{"formula": "BaMgAuGa2(100) surface", "sg": "Imm2", "case": "4.5 Å thick", "xc": "HSE06", "remark": "doubtful: it includes the strain energy of another functional's geometry", "surface energy γ [J m-2]": 0.7}
{"formula": "CaNiCN(100) surface", "sg": "P4/nmm", "case": "8.6 Å thick", "xc": "HSE06", "remark": "doubtful: it includes the strain energy of another functional's geometry", "surface energy γ [J m-2]": 1.4}
{"formula": "PdAu3In3Sn3(11-20) surface", "sg": "P3m1", "case": "4.4 Å thick", "xc": "r2SCAN", "surface energy γ [J m-2]": 0.7}
{"formula": "Ta2Mo5", "sg": "R-3m", "case": "(10-11) surface, 7.6 Å film", "xc": "r2SCAN", "surface energy γ [J m-2]": 3.5}
{"formula": "NbVO5", "sg": "P21/m", "case": "(010) surface, 9.2 Å film", "xc": "vdW-DF", "remark": "doubtful: it includes the strain energy of another functional's geometry", "surface energy γ [J m-2]": 0.7}
{"formula": "ordered Cd0.25Zn0.75O(100) surface", "sg": "I-42m", "case": "11.7 Å thick", "xc": "SevenNet-l3i5 (machine-learned potential)", "surface energy γ [J m-2]": 1.6}
{"formula": "Ag2GeS3", "sg": "Imm2", "case": "(100) surface, 7.6 Å film", "xc": "HSE06", "surface energy γ [J m-2]": 0.2}
{"formula": "MgPd6Zn5(010) surface", "sg": "Cmmm", "case": "6.1 Å thick", "xc": "PBEsol", "surface energy γ [J m-2]": 1.6}